Simulation summary

| Compound | Space group | System | Functional | Remark | Result |
|---|---|---|---|---|---|
| the reaction 5 CoSi(s) + Co(tmeda)Cl2(g) → 3 Co2Si(s) + 1/2 Si3N4(s) + 2 C(s) + 1/2 SiCl4(g) + 4 CH4(g) | - | tmeda: tetramethylethylenediamine | optB88-vdW//rev-vdW-DF2 | this method missed its lab check, putting depositions too far uphill | ΔE_el for the reaction -5.68 eV; reaction Gibbs energy at 200 °C with all gaseous species at partial pressures of 1 bar -8.23 eV; reaction Gibbs energy at 300 °C with all gaseous species at partial pressures of 1 bar -8.67 eV; reaction Gibbs energy at 400 °C with all gaseous species at partial pressures of 1 bar -9.10 eV |
| scandium-doped zinc blende GaN, 12.5 at.% on the cation sublattice | - | cell and ions relaxed to zero stress, single Ga42Sc6N48 SQS cell | PBEsol | - | lattice parameter a 4.542 angstrom |
| an intermediate of the gas-phase ligand exchange Al(CH3)3 + BH3 → AlH(CH3)2 + BH2CH3 | - | singlet, with both the old and the new bonds | r²SCAN-D4//ωB97X-D3(BJ) | not checked against measurements | H(298 K) − ΣH(free reactants, 298 K) -150.2 kJ mol⁻¹ |
| C2H4 adsorbed on Si(100)-(2×1) with one OH and one H per dimer, all OH on the same side of the row | - | coverage 0.85 per nm², reacted: 2 of its C on 1 Si, inserted into a surface bond, and in the surface 1 Si-Si bond opened | ωB97M-V//r²SCAN+rVV10 | not checked against measurements; other products may be lower | ΔE_ads, reactive, from the gas phase (exothermic < 0) -1.43 eV |
| N_O in amorphous In-Ga-Zn-O (In:Ga:Zn = 1:1:4) | - | at the oxygen site with four zinc nearest neighbours at 1.94, 1.99, 2.01 and 2.02 Å prior to defect formation | HSE06 (relaxed in HSE06) | a learned potential made the glass; not checked against measurements, and a related check on crystals missed; one site in one model; may include the glass's own relaxation | (0/-) charge transition level below the CBM 0.74 eV; (0/-) charge transition level above the VBM 1.69 eV |
| the reaction Ti(N(CH3)2)4* → Ti(CH3NCH2)(N(CH3)2)3* + H* on Si-terminated C54-TiSi2(111) precovered with 17.6 Ti per nm² | - | 1.82 nm² cell | r²SCAN+rVV10//rev-vdW-DF2 | the same calculation in rev-vdW-DF2 missed its lab check on clean surfaces' barriers; the barrier may be too high, as the path starts above the reactants' lowest state; the program warned about an electronic state; the clean surface was searched harder than the layer; it binds differently on the clean surface | ΔE_TS relative to the clean surface (gas-phase reference for both) -2.45 eV |
| Rh(CH2CHCH)(CO)2 on O/Rh(111) at an O precoverage of 9.9 atoms/nm² | - | supercell area of 1.01 nm² | rev-vdW-DF2 | this method missed its lab check on clean surfaces; the layer rearranges into a higher form than its reference, and a lower one may exist; the search may have missed a lower arrangement of the layer; it binds differently on the clean surface | adsorption energy relative to that on the clean surface (positive = destabilized) 2.51 eV |
| Si2Cl6 adsorbed on TiN(111) with a full monolayer of NH at the next N lattice sites | - | associative (non-dissociative) adsorption at 1.08 nm⁻² | r²SCAN+rVV10 | an idealized termination | Q_Bader(adsorbate), net -0.02 e; adsorbate-induced work function change 0.08 eV |
| vacuum-separated ZrO2 (112) slab containing 8 cation planes and constructed from the tetragonal structure (space group P42/nmc) | - | ε_∥ = -3% (biaxial), both faces clean, (hkl) in the 3.6 × 3.6 × 5.2 Å setting | one-shot HSE06 on r²SCAN+rVV10 orbitals and geometries | not checked against measurements; it may have no barrier to the lower form; only metastable | surface energy (mean of both faces, relative to the equally strained crystal) 1.51 J m-2; total energy minus that of the strain-free bulk P21/c structure 559.9 meV per cation |
| W(110) (clean surface) | - | MoCl5 adsorbed on a full inhibitor layer of acetylacetone (enol) (bound by Hacac → C5H7O2* + ½ H2; 2.7 per nm²), less one molecule per cell,, surface cell area 1.48 nm², p = 10 Pa | transition-state theory on rev-vdW-DF2//r²SCAN+rVV10 | not checked against measurements; with estimated vibrations | log10 θ_mol,eq (fractional, non-reactive) at 400 °C 0.0 |
| hydrogen at the coincidence-lattice interface of copper (111) with the oxygen-terminated (0001) face of α-quartz SiO2 | - | one solute atom per 0.66 nm², with SiO2 strained 2.8% and 2.8% to fit a 4:1 surface-cell match at 0° rotation | RPBE | not checked against measurements; an idealized interface, with no sites tried inside the SiO2 | solute trapping energy at the most stable trap site relative to an interstitial site in bulk Cu, negative if trapped -1.19 eV |
| TaCl4⁻ + NH2 channel of dissociative attachment to TaCl4(NH2) in the gas phase | - | - | PBE0-D3(BJ)//ωB97X-D3(BJ) | not checked against measurements; a ground state's spin is unsure | 0 K thermochemical threshold energy 1.79 eV |
| a free-standing (100) film of 12 cation layers cut from anatase (I41/amd) TiO2 | - | bare | r²SCAN on r²SCAN+rVV10 geometries | not checked against measurements | surface energy (mean of both faces) 0.79 J m-2; magnitude of the vacuum-level step across the film 0.03 eV |
| wurtzite Al0.75Sc0.25N with Ga on 16.7% of the cation sites | - | stress-free, one quasi-random Al28Sc12Ga8N48 cell | r²SCAN+rVV10 | - | lattice parameter a 3.228 angstrom; c-axis lattice constant 5.052 angstrom |
| ionizing electron collision that splits a free CrF molecule to give F + Cr⁺ + 2e | - | - | B2GP-PLYP-D3(BJ)//ωB97X-D3(BJ) | not checked against measurements | 0 K thermochemical threshold energy 11.59 eV |
| YPdGa | Pnma | structure optimized with r2SCAN, axes chosen so that c > a > b | r2SCAN | - | areal ballistic conductance for transport normal to the (001) plane 0.359 ×10¹⁵ S/m²; areal ballistic conductance for transport normal to the (100) plane 0.507 ×10¹⁵ S/m²; areal ballistic conductance for transport normal to the (010) plane 0.510 ×10¹⁵ S/m²; areal ballistic conductance for transport normal to the (110) plane 0.529 ×10¹⁵ S/m²; areal ballistic conductance for transport normal to the (101) plane 0.463 ×10¹⁵ S/m²; areal ballistic conductance for transport normal to the (011) plane 0.478 ×10¹⁵ S/m² |
| gas-phase reaction Al(OiPr)3 → AlH(OiPr)2 + Me2CO | - | - | transition-state theory on r²SCAN-D4//PBE0-D3(BJ) | not checked against measurements; the saddle lies below the separated products | log10 of the HPL rate constant k∞ in s⁻¹ at 200 °C -0.3; log10 of the HPL rate constant k∞ in s⁻¹ at 300 °C 2.3; log10 of the HPL rate constant k∞ in s⁻¹ at 400 °C 4.2 |
| sphalerite-structure GaN:(Mg,Hf) with 4.17 at.% Mg and 4.17 at.% Hf relative to all cations | - | cell and ions relaxed to zero stress, single Ga44Mg2Hf2N48 SQS cell | r²SCAN+rVV10 | - | unit-cell volume per cation site 23.03 Å³ |
| the reaction (CH3)3CN* → CH3C(CH2)(CH3)N* + H* on Mo(110) precovered with 7.1 Cl per nm² | - | 1.12 nm² cell | harmonic transition-state theory on rev-vdW-DF2 | this method missed its lab check on clean surfaces' barriers; the layer rearranges into a higher form than its reference, and a lower one may exist | 200 °C forward rate constant, log10(k/s⁻¹) 3.6; 300 °C forward rate constant, log10(k/s⁻¹) 5.2; 400 °C forward rate constant, log10(k/s⁻¹) 6.3; log10 of the reverse rate constant in s⁻¹ at 300 °C, per site at unit coverages 9.3 |
| gaseous bis(N,N'-diisopropylacetamidinato)magnesium (Mg(iPr-amd)2) | - | C atom (bonded to 2 N and C; one of 2 alike), single molecule in vacuum | RPBE ΔSCF on r²SCAN+rVV10 geometries | its lab check passed, but lacked some of these elements | C 1s BE (vs. E_vac, one-point calibration to experiment) 291.39 eV; C 1s CLS relative to C coordinated to 4 H in an isolated CH4 molecule 0.55 eV |
| polar orthorhombic (Pca2_1) Hf0.5Zr0.5O2, Si on 6.25% of cation sites, uncompensated O vacancies on 3.12% of O sites | - | at zero stress, single quasirandom Hf15Zr15Si2O62 supercell without domain walls, tensor axes: 1 long axis, 3 along P (P = 0 in fluorite) | r2SCAN | not checked against measurements; the polar phase is strongly distorted; functionals disagree widely | effective thin-film piezoelectric constant d33,f, clamped in plane, along c -7.71 pm/V |
| VN | P-6m2 | W on V's site | r2SCAN | - | Bader charge on W 1.68 e; local magnetic moment on W 0.0 μB; defect relaxation volume 3.6 Å³; minimum W-N distance 2.08 angstrom; minimum W-V distance 2.67 angstrom |
| the gas-phase dissociation SiF3(OEt)⁻ → SiF2(OEt) + F⁻ | - | - | ωB97M-V//ωB97X-D3(BJ) | not checked against measurements; the ion is at best metastable; a dipole-bound anion wouldn't show in this basis | dissociation energy D_0 2.95 eV |
| single C-for-Ta substitution 3.7 Å deep in the N-terminated ε-TaN(10-11) slab | - | relaxed C position: off-site | r²SCAN+rVV10 on rescaled rev-vdW-DF2 geometries | the same calculation in rev-vdW-DF2 missed its lab check on pure metals; metastable, as a structure with a displaced host atom lies over 1 eV lower | energy cost of replacing one tantalum atom by carbon, relative to gaseous CH4 less 2 H2 and to solid tantalum 8.94 eV |
| an isolated pair of neutral Re and Hg atoms | - | lowest electronic state found, classical scattering by the repulsive part of the potential, by centre-of-mass energy | scalar-relativistic CCSD(T) | not checked against measurements; less sure, as one determinant describes the pair poorly | transport cross-section σ_tr at E = 100 eV 5.85 Å²; transport cross-section σ_tr at E = 300 eV 3.81 Å² |
| low-density non-crystalline InGaZnO4 (mass density 5.24 g/cm³) | - | In atom (bonded to 5 O at 2.05 to 2.18 Å), non-defective cell, melt-quench realization 7 | HSE06 on r²SCAN geometries | such values missed their lab check, which had only other elements; a learned potential made the glass | ¹¹⁵In NMR quadrupolar coupling parameter C_Q -210 MHz |
| clean GaN(10-10), strained by −3.0% in its plane | - | neutral O atom on N's site, 1.24 nm² cell | r²SCAN+rVV10 | includes a rearrangement of the surface; the reference has a trapped carrier, so it depends on that one's depth | mean O–host bond length d_avg at a site in the second atomic layer 1.99 angstrom |
| vacuum-separated Hf0.5Zr0.5O2 (112) slab containing 8 cation planes and constructed from the tetragonal structure (space group P42/nmc) | - | indexing cell: 3.6 × 3.6 × 5.2 Å, cation order: alternating Hf/Zr planes, H2O coverage: 4 per 37 Å² cell on each face | r²SCAN+rVV10 | not checked against measurements; it may have no barrier to the lower form; only metastable | average cation Bader charge in cation layer 1 from the surface (averaged over both surfaces) 2.71 e; average cation Bader charge in cation layer 2 from the surface (averaged over both surfaces) 2.66 e; average cation Bader charge in cation layer 3 from the surface (averaged over both surfaces) 2.68 e; average cation Bader charge in cation layer 4 from the surface (averaged over both surfaces) 2.68 e |
| 1 ML H(fcc)/Ru(0001) | - | reaction HfCl4 → HfCl3* + Cl*, surface cell area 1.01 nm², p = 10 Pa | transition-state theory on optB88-vdW//r²SCAN+rVV10 | r2SCAN+rVV10 missed its lab check on sticking probabilities; another reaction may be faster; the product can fall back, so it assumes a further step that takes 1 s | log₁₀ of the net reaction rate per surface site (s⁻¹) at 150 °C, side reactions ignored -13.7; log₁₀ of the net reaction rate per surface site (s⁻¹) at 250 °C, side reactions ignored -13.6; log₁₀ of the net reaction rate per surface site (s⁻¹) at 350 °C, side reactions ignored -13.5; log₁₀ of the net reaction rate per surface site (s⁻¹) at 450 °C, side reactions ignored -13.4 |
| second transition state of H3PO4-aided water attack on the silicon nitride model cluster Si(NH2)2F-NH2 in aqueous solution (Si–N cleavage pathway) | - | 3 further explicit waters, etchant at 1 mol/L, associative path; at this point: 2 H transfers | B3LYP-D4/C-PCM | - | Si-N bond distance (bond to the leaving group) 1.790 angstrom; imaginary frequency (absolute value) 925 cm-1 |
| fragmentation of surface-bound CCHCHCHCC into surface-bound CHCHCHCC and a carbon adatom on the (001) face of beta-Mo2N terminated by molybdenum and nitrogen | - | - | rev-vdW-DF2 | - | d_TS(C–C) of the breaking bond 1.76 angstrom; ν‡ (magnitude of the imaginary frequency, fixed slab) 257 cm-1; net QTAIM charge on the adsorbate in the transition state -2.70 e; ZPE difference between transition state and initial state -0.08 eV |
| aq. reaction producing Si(OH)(ONH2)(OSiH3)2 + SiH3(OH) from NH2OH + Si(OH)(OSiH3)3 | - | undissociated species, c = 1 mol/L, pure H2O as implicit solvent only | ωB97M-V/C-PCM//B3LYP-D4 | checked against only a few measurements | Δ_rG(25 °C) 19.9 kJ mol⁻¹ |